Computed values

[DFT (r2SCAN)] SrAgIn [Imm2]: λ at the reflectance dip = 670 nm, dip reflectivity R_dip = 61 %